[r2SCAN] Pd2MgLa [Pmmn, no. 59]: density of states at the Fermi level = 0.43 per eV per atom
[r2SCAN] Ga3PdNa3O8 [R-3m, no. 166]: formation energy per atom = -1.8 eV atom⁻¹
[r2SCAN+U] PuLiRb2F6 [Fm-3m, no. 225]: per-atom electron population of the occupied F(2p) states = 5.6, occupied F 2p band centre relative to the VBM = -5.04 eV
[r2SCAN+rVV10] ReAg2Cl6 [R-3, no. 148]: ratio of bulk modulus to shear modulus = 3.37, longitudinal sound velocity = 2.80 km s⁻¹, S-wave velocity VS = 1.29 km s⁻¹, average acoustic velocity = 1.45 km s⁻¹, Debye temperature θD = 153 K, minimum lattice thermal conductivity κ_min = 0.38 W m-1 K-1